crystal	theory	remark	Schottky barrier height for electrons [eV]	Schottky barrier height for holes [eV]
CuInO2(11-20) [R-3m] covered by Ta2GaC(0001) [P63/mmc]	r2SCAN+rVV10 with HSE06 band edges	this method failed a lab check: a barrier's change between two metals on one substrate	0.46	1.22